Computed values

We ran r2SCAN+rVV10//rev-vdW-DF2 on SiHOC(CH₃)(CHC(CH₃)(O))/Mo(111) (remark: the same calculation in rev-vdW-DF2 missed its lab check) and found that its formation energy relative to CH₄(g), H₂O(g), SiH₄(g) and H₂(g) is 1.03 eV. We ran optB88-vdW//rev-vdW-DF2 on CH3C(C)CHC(CH3)CO adsorbed on Ru(0001) (remark: the same calculation in rev-vdW-DF2 missed its lab check) and found that its formation energy (gas-phase references: CH₄, H₂O, H₂) is 5.06 eV.